DFT results

Q: What does r2SCAN meta-GGA give for interstitial H near the interface of amorphous Al2O3 on β-Ga2O3(-201) (4.0 Å into the β-Ga2O3 from interface 2, bonded to 1 O at charge +1, bonded to 2 Ga at charge -1) (remark: one site in one model; one charge is only metastable; the same calculation in HSE06 missed its lab check)?
A: The transition level above valence band of β-Ga2O3 (+1/-1) is 3.44 eV.